DFT results

## ordered Ni2Si0.5Ge0.5O4 (F-43m), -1.5% biaxial strain in the (001) plane
DFT (PBE) results
remark: doubtful
average electron effective mass: 0.85 mₑ